Computed values

| Formula | System | Theory | Remark | Average metal–chlorine bond distance for Cl bonded to 2 cations at the positively poled surface [Å] | Average Bader charge of Cl_2c on the P+ surface [e] | Average metal–oxygen bond distance for O bonded to 3 cations at the positively poled surface [Å] | Average Bader charge of O_3c on the P+ surface [e] |
|---|---|---|---|---|---|---|---|
| freestanding (001)-oriented Hf0.5Zr0.5O2 thin film 6 cation layers thick, cut from the ferroelectric orthorhombic Pca2_1 phase | polar axis ∥ c, alternating Hf/Zr planes, 1 HCl added per face per 26 Å², +/− faces from as-cut P | r²SCAN+rVV10 | not checked against measurements; the film left that phase as it relaxed, and what it became depends on the search | 2.63 | -0.67 | 2.09 | -1.30 |